Relaxed structures from a DFT study of a neutral Ga atom on Si's site in H-covered 4H-SiC(11-20)

They can include metastable forms, forms that only their symmetry keeps from distorting, and reference structures, such as a clean host or a free molecule. Many lattices were held, and may come from another functional. Learned potentials proposed many of the starting structures, and made any amorphous part.

A slab (64 C, 1 Ga, 32 H and 63 Si atoms, net moment 1 μB), relaxed in r2SCAN+rVV10 with the first 32 atoms held:
160
Lattice="10.6518 0 0 0 10.0684 0 0 0 25" pbc="T T F"
H 2.848 2.021 6
H 8.174 2.021 6
H 1.073 4.538 6
H 6.399 4.538 6
H 4.253 7.055 6
H 9.579 7.055 6
H 0.702 9.572 6
H 6.028 9.572 6
H 0.509 2.25 6.335
H 5.835 2.25 6.335
H 4.06 4.767 6.335
H 9.386 4.767 6.335
H 1.266 7.284 6.335
H 6.592 7.284 6.335
H 3.041 9.801 6.335
H 8.367 9.801 6.335
Si 0 0 7.217
Si 5.326 0 7.217
C 0 1.89 7.217
C 5.326 1.89 7.217
Si 3.551 2.517 7.217
Si 8.877 2.517 7.217
C 3.551 4.407 7.217
C 8.877 4.407 7.217
Si 1.775 5.034 7.217
Si 7.101 5.034 7.217
C 1.775 6.924 7.217
C 7.101 6.924 7.217
Si 3.551 7.551 7.217
Si 8.877 7.551 7.217
C 3.551 9.441 7.217
C 8.877 9.441 7.217
Si 2.655 0.004 8.741
Si 7.981 0.004 8.74
C 2.664 1.895 8.745
C 7.987 1.894 8.743
Si 0.891 2.522 8.739
Si 6.218 2.521 8.74
C 0.892 4.402 8.728
C 6.215 4.402 8.743
Si 4.445 5.039 8.74
Si 9.775 5.038 8.736
C 4.439 6.93 8.744
C 9.766 6.929 8.743
Si 0.886 7.555 8.742
Si 6.209 7.557 8.74
C 0.885 9.434 8.743
C 6.21 9.437 8.745
Si 5.324 0.001 10.281
Si 10.648 0.004 10.275
C 5.33 1.894 10.279
C 10.649 1.884 10.267
Si 3.553 2.522 10.283
Si 8.881 2.52 10.277
C 3.555 4.407 10.278
C 8.873 4.406 10.269
Si 1.766 5.032 10.272
Si 7.105 5.038 10.272
C 1.774 6.928 10.278
C 7.102 6.928 10.276
Si 3.548 7.552 10.282
Si 8.879 7.552 10.282
C 3.549 9.44 10.279
C 8.873 9.438 10.276
C 0.852 4.368 11.734
Si 2.666 0.007 11.819
Si 7.995 0 11.819
C 2.669 1.897 11.819
C 7.998 1.894 11.819
Si 0.883 2.52 11.808
Si 6.219 2.518 11.818
C 6.233 4.404 11.815
Si 4.442 5.038 11.817
Si 9.769 5.034 11.808
C 4.439 6.93 11.82
C 9.769 6.929 11.818
Si 0.898 7.57 11.823
Si 6.217 7.551 11.819
C 6.218 9.436 11.817
C 0.884 9.457 11.81
Si 0.008 0.008 13.361
Si 5.34 0 13.359
C 0.008 1.9 13.363
C 5.35 1.883 13.36
Si 3.562 2.511 13.36
Si 8.885 2.521 13.36
C 3.675 4.359 13.365
C 8.89 4.407 13.363
Si 7.109 5.037 13.36
Ga 1.755 5.051 13.365
C 7.106 6.928 13.359
C 1.777 7.034 13.36
Si 3.551 7.57 13.361
Si 8.888 7.551 13.359
C 8.882 9.439 13.359
C 3.564 9.455 13.359
Si 2.667 0.008 14.9
Si 7.997 0.002 14.9
C 2.67 1.898 14.901
C 8.001 1.896 14.902
Si 0.885 2.519 14.918
Si 6.223 2.519 14.9
C 6.238 4.405 14.909
Si 4.447 5.039 14.907
Si 9.772 5.036 14.915
C 4.442 6.93 14.898
C 9.771 6.93 14.9
Si 0.9 7.57 14.899
Si 6.219 7.551 14.899
C 6.221 9.437 14.898
C 0.886 9.457 14.909
C 0.855 4.366 15.006
Si 5.325 0.003 16.432
Si 10.65 0.005 16.446
C 5.329 1.892 16.436
Si 3.558 2.527 16.434
Si 8.887 2.525 16.443
C 3.556 4.407 16.448
Si 7.112 5.04 16.448
C 1.782 6.926 16.442
C 7.11 6.926 16.44
Si 3.55 7.556 16.434
Si 8.881 7.557 16.435
C 3.555 9.438 16.437
C 8.88 9.437 16.441
C 10.649 1.883 16.461
C 8.877 4.406 16.459
Si 1.773 5.033 16.468
C 2.652 1.887 17.944
C 7.971 1.887 17.947
C 6.188 4.387 17.946
C 4.462 6.924 17.944
C 9.788 6.924 17.946
C 0.921 9.419 17.944
C 6.242 9.423 17.936
Si 2.665 0.015 17.962
Si 7.987 0.015 17.963
Si 0.898 2.525 17.976
Si 6.22 2.525 17.961
C 0.869 4.389 17.989
Si 4.445 5.052 17.971
Si 9.773 5.052 17.982
Si 0.89 7.559 17.963
Si 6.213 7.561 17.96
H 3.165 2.257 18.842
H 8.481 2.258 18.846
H 3.953 7.299 18.843
H 9.279 7.303 18.843
H 5.726 9.771 18.842
H 1.36 4.721 18.916
H 6.704 4.732 18.855
H 0.41 9.769 18.853
H 0.22 2.04 19.216
H 5.528 2.052 19.196
H 3.757 4.592 19.212
H 9.07 4.599 19.218
H 1.576 7.087 19.203
H 6.903 7.092 19.198
H 3.356 9.62 19.2
H 8.673 9.619 19.203

A slab (64 C, 1 Ga, 32 H and 63 Si atoms, net moment 1 μB), relaxed in r2SCAN+rVV10 with the first 32 atoms held:
160
Lattice="10.6518 0 0 0 10.0684 0 0 0 25" pbc="T T F"
H 2.848 2.021 6
H 8.174 2.021 6
H 1.073 4.538 6
H 6.399 4.538 6
H 4.253 7.055 6
H 9.579 7.055 6
H 0.702 9.572 6
H 6.028 9.572 6
H 0.509 2.25 6.335
H 5.835 2.25 6.335
H 4.06 4.767 6.335
H 9.386 4.767 6.335
H 1.266 7.284 6.335
H 6.592 7.284 6.335
H 3.041 9.801 6.335
H 8.367 9.801 6.335
Si 0 0 7.217
Si 5.326 0 7.217
C 0 1.89 7.217
C 5.326 1.89 7.217
Si 3.551 2.517 7.217
Si 8.877 2.517 7.217
C 3.551 4.407 7.217
C 8.877 4.407 7.217
Si 1.775 5.034 7.217
Si 7.101 5.034 7.217
C 1.775 6.924 7.217
C 7.101 6.924 7.217
Si 3.551 7.551 7.217
Si 8.877 7.551 7.217
C 3.551 9.441 7.217
C 8.877 9.441 7.217
Si 2.656 0.007 8.739
Si 7.98 0.004 8.74
C 2.662 1.896 8.727
C 7.984 1.894 8.741
Si 0.893 2.521 8.737
Si 6.214 2.521 8.74
C 0.892 4.402 8.746
C 6.218 4.401 8.746
Si 4.446 5.037 8.742
Si 9.774 5.039 8.74
C 4.44 6.926 8.741
C 9.766 6.93 8.743
Si 0.885 7.556 8.742
Si 6.209 7.554 8.74
C 0.884 9.437 8.745
C 6.21 9.435 8.745
Si 10.65 0.005 10.28
C 5.325 1.891 10.278
C 10.642 1.895 10.269
Si 3.539 2.514 10.272
Si 8.876 2.522 10.271
C 3.555 4.405 10.28
C 8.88 4.406 10.277
Si 1.781 5.036 10.281
Si 7.103 5.035 10.281
C 1.776 6.929 10.278
C 7.103 6.925 10.275
Si 3.553 7.555 10.277
Si 8.876 7.552 10.28
C 3.55 9.433 10.271
C 8.874 9.438 10.277
Si 5.323 10.067 10.282
C 2.622 1.856 11.733
Si 2.663 0.004 11.807
Si 7.994 0.001 11.82
C 8.004 1.894 11.814
Si 0.889 2.515 11.807
Si 6.213 2.519 11.816
C 0.894 4.405 11.82
C 6.215 4.405 11.82
Si 9.768 5.034 11.818
Si 4.434 5.052 11.823
C 4.445 6.944 11.809
C 9.763 6.926 11.817
Si 0.888 7.554 11.818
Si 6.218 7.55 11.815
C 0.882 9.434 11.816
C 6.22 9.431 11.814
Si 0.011 0 13.361
C 5.444 1.847 13.367
C 0.011 1.892 13.361
Ga 3.529 2.538 13.361
Si 8.882 2.518 13.36
C 8.883 4.403 13.36
C 3.559 4.515 13.363
Si 7.102 5.032 13.359
Si 1.783 5.053 13.357
C 1.768 6.945 13.358
C 7.104 6.926 13.359
Si 8.881 7.55 13.359
Si 3.557 7.555 13.361
C 3.552 9.447 13.362
C 8.881 9.438 13.36
Si 5.349 10.062 13.365
Si 2.67 0.001 14.923
Si 7.999 0.002 14.903
C 8.013 1.894 14.911
Si 0.895 2.518 14.908
Si 6.223 2.518 14.907
C 0.899 4.406 14.897
C 6.22 4.405 14.9
Si 9.773 5.035 14.898
Si 4.44 5.052 14.898
C 4.449 6.945 14.91
C 9.767 6.927 14.898
Si 6.222 7.55 14.905
Si 0.892 7.554 14.899
C 0.888 9.434 14.901
C 6.226 9.429 14.907
C 2.629 1.853 15.009
Si 0.006 0.005 16.439
C 5.333 1.886 16.447
Si 8.89 2.527 16.447
C 3.56 4.403 16.443
C 8.886 4.405 16.441
Si 1.791 5.036 16.434
Si 7.113 5.034 16.435
C 1.787 6.926 16.436
C 7.114 6.921 16.441
Si 3.559 7.558 16.444
Si 8.881 7.556 16.435
C 8.886 9.437 16.442
Si 5.331 10.065 16.441
C 0.003 1.892 16.455
Si 3.555 2.519 16.466
C 3.562 9.431 16.456
C 0.871 4.388 17.939
C 6.197 4.383 17.939
C 9.793 6.923 17.942
C 0.924 9.422 17.941
C 6.252 9.416 17.943
Si 2.671 0.015 17.979
Si 7.995 0.012 17.967
C 2.663 1.89 17.994
C 7.98 1.885 17.952
Si 0.907 2.527 17.974
Si 6.228 2.522 17.966
Si 4.451 5.045 17.966
Si 9.779 5.051 17.964
C 4.467 6.916 17.95
Si 0.894 7.56 17.958
Si 6.219 7.553 17.964
H 1.387 4.742 18.844
H 6.712 4.733 18.845
H 9.283 7.295 18.841
H 0.405 9.768 18.847
H 3.149 2.248 18.911
H 8.489 2.255 18.852
H 3.961 7.288 18.851
H 5.738 9.764 18.851
H 0.204 2.063 19.209
H 5.542 2.052 19.207
H 3.767 4.58 19.207
H 9.089 4.588 19.203
H 1.582 7.088 19.196
H 6.911 7.083 19.201
H 3.351 9.601 19.217
H 8.686 9.617 19.204

A slab (64 C, 1 Ga, 32 H and 63 Si atoms, net moment 1 μB), relaxed in r2SCAN+rVV10 with the first 32 atoms held:
160
Lattice="10.6518 0 0 0 10.0684 0 0 0 25" pbc="T T F"
H 2.848 2.021 6
H 8.174 2.021 6
H 1.073 4.538 6
H 6.399 4.538 6
H 4.253 7.055 6
H 9.579 7.055 6
H 0.702 9.572 6
H 6.028 9.572 6
H 0.509 2.25 6.335
H 5.835 2.25 6.335
H 4.06 4.767 6.335
H 9.386 4.767 6.335
H 1.266 7.284 6.335
H 6.592 7.284 6.335
H 3.041 9.801 6.335
H 8.367 9.801 6.335
Si 0 0 7.217
Si 5.326 0 7.217
C 0 1.89 7.217
C 5.326 1.89 7.217
Si 3.551 2.517 7.217
Si 8.877 2.517 7.217
C 3.551 4.407 7.217
C 8.877 4.407 7.217
Si 1.775 5.034 7.217
Si 7.101 5.034 7.217
C 1.775 6.924 7.217
C 7.101 6.924 7.217
Si 3.551 7.551 7.217
Si 8.877 7.551 7.217
C 3.551 9.441 7.217
C 8.877 9.441 7.217
Si 2.653 0.006 8.736
Si 7.981 0.003 8.741
C 2.658 1.884 8.735
C 7.991 1.895 8.746
Si 0.894 2.522 8.739
Si 6.217 2.524 8.743
C 0.884 4.402 8.74
C 6.219 4.404 8.747
Si 4.435 5.035 8.737
Si 9.774 5.041 8.735
C 4.437 6.93 8.746
C 9.765 6.929 8.744
Si 0.887 7.555 8.743
Si 6.207 7.554 8.742
C 0.882 9.434 8.745
C 6.21 9.436 8.747
C 3.517 4.368 10.196
Si 0.002 0 10.283
Si 5.324 0.007 10.282
C 0.008 1.894 10.28
C 5.33 1.897 10.28
Si 3.547 2.521 10.272
Si 8.883 2.519 10.282
C 8.898 4.405 10.276
Si 1.783 5.034 10.274
Si 7.109 5.037 10.281
C 1.778 6.929 10.28
C 7.1 6.929 10.282
Si 3.558 7.572 10.287
Si 8.876 7.552 10.283
C 8.877 9.438 10.278
C 3.543 9.458 10.272
Si 2.667 0.009 11.823
Si 7.999 0 11.821
C 2.669 1.9 11.825
C 8.01 1.884 11.822
Si 0.893 2.521 11.823
Si 6.223 2.511 11.822
C 0.899 4.406 11.825
C 6.336 4.359 11.825
Si 9.77 5.037 11.824
Ga 4.417 5.051 11.831
C 9.766 6.929 11.822
C 4.437 7.034 11.824
Si 0.896 7.551 11.822
Si 6.211 7.569 11.822
C 0.89 9.439 11.822
C 6.224 9.455 11.822
Si 0.006 0 13.362
Si 5.328 0.007 13.363
C 0.007 1.894 13.365
C 5.329 1.897 13.364
Si 3.544 2.519 13.379
Si 8.88 2.518 13.363
C 8.895 4.404 13.372
Si 1.777 5.034 13.377
Si 7.104 5.037 13.368
C 1.779 6.928 13.364
C 7.101 6.929 13.362
Si 3.56 7.57 13.362
Si 8.879 7.551 13.362
C 8.88 9.437 13.364
C 3.546 9.457 13.374
C 3.513 4.366 13.466
Si 2.661 0.005 14.912
Si 7.988 0.002 14.901
C 2.659 1.886 14.921
C 7.991 1.896 14.901
Si 0.889 2.519 14.908
Si 6.212 2.522 14.901
C 0.883 4.405 14.917
C 6.214 4.407 14.908
Si 4.426 5.033 14.927
Si 9.765 5.04 14.914
C 4.437 6.929 14.906
C 9.765 6.93 14.903
Si 0.892 7.551 14.902
Si 6.212 7.551 14.902
C 0.886 9.437 14.903
C 6.213 9.439 14.9
Si 5.32 0.004 16.436
Si 10.646 0.002 16.437
C 5.323 1.893 16.442
C 10.646 1.891 16.444
Si 3.553 2.526 16.449
Si 8.879 2.525 16.438
C 8.873 4.406 16.449
Si 7.103 5.039 16.443
C 1.779 6.925 16.444
C 7.104 6.927 16.442
Si 3.55 7.557 16.441
Si 8.872 7.559 16.437
C 3.551 9.437 16.448
C 8.875 9.44 16.441
C 3.552 4.406 16.482
Si 1.782 5.037 16.452
C 7.97 1.888 17.945
C 6.189 4.389 17.95
C 9.781 6.923 17.946
C 0.912 9.421 17.939
C 6.24 9.423 17.939
Si 2.657 0.013 17.97
Si 7.983 0.017 17.964
C 2.643 1.885 17.956
Si 0.89 2.523 17.967
Si 6.218 2.527 17.963
C 0.856 4.385 17.95
Si 4.445 5.053 17.996
Si 9.765 5.051 17.972
C 4.458 6.925 17.954
Si 0.882 7.56 17.963
Si 6.21 7.562 17.964
H 8.481 2.26 18.844
H 9.272 7.298 18.844
H 0.395 9.77 18.846
H 5.724 9.772 18.846
H 3.147 2.257 18.858
H 1.37 4.73 18.86
H 6.715 4.73 18.854
H 3.952 7.308 18.851
H 0.198 2.05 19.203
H 5.529 2.053 19.201
H 9.074 4.592 19.212
H 1.57 7.091 19.203
H 6.903 7.094 19.201
H 3.34 9.615 19.211
H 8.672 9.621 19.203
H 3.776 4.601 19.251

A slab (64 C, 1 Ga, 32 H and 63 Si atoms, net moment 1 μB), relaxed in r2SCAN+rVV10 with the first 32 atoms held:
160
Lattice="10.6518 0 0 0 10.0684 0 0 0 25" pbc="T T F"
H 2.848 2.021 6
H 8.174 2.021 6
H 1.073 4.538 6
H 6.399 4.538 6
H 4.253 7.055 6
H 9.579 7.055 6
H 0.702 9.572 6
H 6.028 9.572 6
H 0.509 2.25 6.335
H 5.835 2.25 6.335
H 4.06 4.767 6.335
H 9.386 4.767 6.335
H 1.266 7.284 6.335
H 6.592 7.284 6.335
H 3.041 9.801 6.335
H 8.367 9.801 6.335
Si 0 0 7.217
Si 5.326 0 7.217
C 0 1.89 7.217
C 5.326 1.89 7.217
Si 3.551 2.517 7.217
Si 8.877 2.517 7.217
C 3.551 4.407 7.217
C 8.877 4.407 7.217
Si 1.775 5.034 7.217
Si 7.101 5.034 7.217
C 1.775 6.924 7.217
C 7.101 6.924 7.217
Si 3.551 7.551 7.217
Si 8.877 7.551 7.217
C 3.551 9.441 7.217
C 8.877 9.441 7.217
Si 2.655 0.007 8.74
Si 7.979 0.002 8.741
C 2.653 1.896 8.738
C 7.988 1.893 8.744
Si 0.89 2.526 8.736
Si 6.207 2.519 8.738
C 0.891 4.404 8.746
C 6.219 4.404 8.748
Si 4.448 5.038 8.742
Si 9.77 5.038 8.742
C 4.437 6.93 8.746
C 9.765 6.927 8.743
Si 0.883 7.554 8.741
Si 6.211 7.557 8.739
C 0.883 9.435 8.745
C 6.211 9.429 8.74
C 5.284 1.855 10.194
Si -0.001 0.003 10.281
Si 5.322 0.004 10.268
C 0.015 1.894 10.274
Si 3.551 2.519 10.278
Si 8.879 2.521 10.28
C 3.556 4.407 10.282
C 8.878 4.408 10.281
Si 1.778 5.035 10.284
Si 7.097 5.054 10.288
C 1.769 6.927 10.28
C 7.103 6.945 10.273
Si 3.545 7.556 10.282
Si 8.875 7.553 10.279
C 3.54 9.436 10.279
C 8.878 9.433 10.274
Si 2.667 0.003 11.822
C 8.102 1.85 11.822
C 2.668 1.895 11.825
Si 0.887 2.52 11.823
Ga 6.186 2.539 11.833
C 0.888 4.404 11.822
C 6.217 4.517 11.824
Si 9.759 5.035 11.822
Si 4.441 5.055 11.823
C 4.424 6.946 11.822
C 9.76 6.929 11.822
Si 0.885 7.551 11.821
Si 6.214 7.557 11.823
C 0.885 9.44 11.822
C 6.208 9.449 11.825
Si 8.005 10.064 11.821
Si 0.002 0.003 13.363
Si 5.323 0.004 13.381
C 0.011 1.895 13.371
Si 3.546 2.518 13.377
Si 8.871 2.521 13.37
C 3.552 4.407 13.363
C 8.873 4.407 13.364
Si 1.773 5.035 13.362
Si 7.091 5.054 13.362
C 1.77 6.927 13.363
C 7.103 6.946 13.375
Si 3.547 7.556 13.362
Si 8.877 7.552 13.366
C 3.541 9.436 13.366
C 8.879 9.432 13.37
C 5.28 1.856 13.465
Si 2.661 0.007 14.905
Si 7.985 0.001 14.904
C 2.651 1.898 14.917
C 7.984 1.894 14.908
Si 0.882 2.523 14.914
Si 6.197 2.515 14.926
C 0.885 4.407 14.902
C 6.212 4.406 14.904
Si 4.437 5.038 14.903
Si 9.759 5.037 14.903
C 4.436 6.932 14.901
C 9.763 6.928 14.905
Si 0.885 7.552 14.902
Si 6.214 7.556 14.909
C 0.885 9.44 14.903
C 6.212 9.435 14.914
Si 5.321 0.008 16.448
Si 10.643 0.004 16.438
C 10.641 1.893 16.448
Si 8.873 2.524 16.443
C 3.548 4.407 16.444
C 8.872 4.405 16.443
Si 1.779 5.04 16.438
Si 7.101 5.037 16.44
C 1.778 6.928 16.44
C 7.103 6.924 16.447
Si 3.546 7.561 16.435
Si 8.87 7.558 16.438
C 3.549 9.443 16.444
C 8.874 9.439 16.445
C 5.322 1.896 16.481
Si 3.553 2.526 16.45
C 0.858 4.39 17.94
C 6.186 4.393 17.949
C 4.454 6.925 17.945
C 9.781 6.923 17.946
C 0.91 9.423 17.94
C 6.239 9.42 17.948
Si 2.654 0.017 17.967
Si 7.983 0.016 17.97
C 2.637 1.89 17.955
C 7.971 1.889 17.956
Si 0.887 2.528 17.968
Si 6.219 2.531 17.993
Si 4.44 5.053 17.968
Si 9.765 5.052 17.966
Si 0.881 7.561 17.961
Si 6.208 7.559 17.966
H 1.372 4.739 18.847
H 3.944 7.298 18.843
H 9.272 7.296 18.845
H 0.394 9.77 18.847
H 3.146 2.258 18.856
H 8.492 2.254 18.851
H 6.698 4.755 18.852
H 5.727 9.769 18.857
H 0.196 2.062 19.207
H 5.549 2.073 19.247
H 3.749 4.591 19.207
H 9.078 4.588 19.206
H 1.571 7.091 19.199
H 6.893 7.087 19.207
H 3.341 9.619 19.206
H 8.673 9.618 19.207

A slab (64 C, 1 Ga, 31 H and 63 Si atoms), relaxed in r2SCAN+rVV10 with the first 32 atoms held:
159
Lattice="10.6518 0 0 0 10.0684 0 0 0 25" pbc="T T F"
H 2.848 2.021 6
H 8.174 2.021 6
H 1.073 4.538 6
H 6.399 4.538 6
H 4.253 7.055 6
H 9.579 7.055 6
H 0.702 9.572 6
H 6.028 9.572 6
H 0.509 2.25 6.335
H 5.835 2.25 6.335
H 4.06 4.767 6.335
H 9.386 4.767 6.335
H 1.266 7.284 6.335
H 6.592 7.284 6.335
H 3.041 9.801 6.335
H 8.367 9.801 6.335
Si 0 0 7.217
Si 5.326 0 7.217
C 0 1.89 7.217
C 5.326 1.89 7.217
Si 3.551 2.517 7.217
Si 8.877 2.517 7.217
C 3.551 4.407 7.217
C 8.877 4.407 7.217
Si 1.775 5.034 7.217
Si 7.101 5.034 7.217
C 1.775 6.924 7.217
C 7.101 6.924 7.217
Si 3.551 7.551 7.217
Si 8.877 7.551 7.217
C 3.551 9.441 7.217
C 8.877 9.441 7.217
Si 2.654 0.004 8.738
Si 7.98 0.004 8.738
C 2.662 1.894 8.741
C 7.988 1.895 8.742
Si 0.892 2.521 8.738
Si 6.218 2.521 8.739
C 0.891 4.402 8.742
C 6.218 4.402 8.744
Si 4.448 5.039 8.737
Si 9.773 5.038 8.738
C 4.439 6.929 8.742
C 9.765 6.929 8.742
Si 0.883 7.556 8.738
Si 6.209 7.556 8.739
C 0.884 9.436 8.743
C 6.21 9.436 8.744
Si 5.322 0.001 10.277
Si 10.648 0.001 10.276
C 0 1.893 10.272
C 5.327 1.894 10.275
Si 3.553 2.519 10.275
Si 8.879 2.519 10.276
C 3.553 4.406 10.27
C 8.879 4.405 10.273
Si 1.778 5.036 10.275
Si 7.105 5.036 10.279
C 1.775 6.928 10.274
C 7.1 6.928 10.276
Si 3.548 7.553 10.278
Si 8.874 7.553 10.277
C 3.548 9.439 10.273
C 8.873 9.44 10.274
Si 2.662 0 11.81
Si 7.987 0.001 11.812
C 2.664 1.894 11.809
C 7.989 1.894 11.811
Si 0.888 2.517 11.809
Si 6.214 2.518 11.814
C 0.887 4.404 11.808
C 6.213 4.405 11.815
Si 4.439 5.036 11.807
Si 9.763 5.035 11.811
C 4.438 6.929 11.815
C 9.763 6.929 11.813
Si 0.888 7.552 11.812
Si 6.213 7.552 11.815
C 0.887 9.438 11.811
C 6.212 9.439 11.813
Si 10.651 0.001 13.347
C -0.001 1.894 13.346
Si 3.551 2.517 13.345
Si 8.876 2.517 13.348
C 3.55 4.405 13.336
C 8.871 4.404 13.347
Si 1.773 5.035 13.343
C 1.775 6.928 13.35
C 3.552 9.437 13.347
C 8.875 9.439 13.349
Si 5.327 0.001 13.351
C 5.329 1.896 13.354
Si 7.099 5.036 13.354
C 7.099 6.93 13.356
Si 3.551 7.552 13.355
Si 8.875 7.552 13.35
Si 2.66 0.006 14.877
Si 7.99 0.002 14.887
C 2.662 1.889 14.874
C 7.993 1.896 14.888
Si 0.892 2.52 14.878
Si 6.218 2.521 14.893
C 0.877 4.407 14.872
C 6.214 4.409 14.9
Si 4.432 5.035 14.874
Si 9.764 5.036 14.878
C 4.434 6.932 14.902
C 9.76 6.928 14.887
Si 0.884 7.553 14.885
Si 6.21 7.552 14.898
C 0.888 9.438 14.881
C 6.214 9.44 14.89
Si 0.001 0.003 16.415
Si 5.326 0.015 16.422
C 0.008 1.892 16.418
C 5.332 1.903 16.434
Si 3.556 2.52 16.406
Si 8.893 2.521 16.42
C 3.499 4.371 16.362
C 8.894 4.403 16.425
Si 1.775 5.04 16.4
Si 7.126 5.03 16.438
C 1.776 6.931 16.424
C 7.095 6.926 16.446
Si 3.536 7.586 16.434
Si 8.87 7.555 16.423
C 8.885 9.434 16.42
C 3.549 9.463 16.418
Ga 4.553 5.133 17.808
Si 2.661 0.028 17.946
Si 8.01 0.011 17.948
C 2.651 1.899 17.924
C 8.006 1.871 17.932
Si 0.899 2.531 17.939
C 0.873 4.392 17.914
Si 9.782 5.052 17.949
C 9.783 6.924 17.931
Si 0.882 7.564 17.944
C 0.918 9.427 17.921
C 6.26 9.45 17.923
Si 6.254 2.502 17.962
C 6.299 4.341 17.99
C 4.432 7.053 17.983
Si 6.209 7.597 17.971
H 3.171 2.272 18.819
H 8.511 2.254 18.828
H 1.399 4.749 18.814
H 9.272 7.292 18.83
H 0.4 9.778 18.826
H 5.749 9.801 18.831
H 6.843 4.713 18.866
H 3.931 7.436 18.878
H 5.564 2.007 19.192
H 0.213 2.064 19.18
H 9.109 4.584 19.194
H 1.567 7.095 19.186
H 6.9 7.118 19.205
H 3.35 9.644 19.188
H 8.688 9.593 19.185
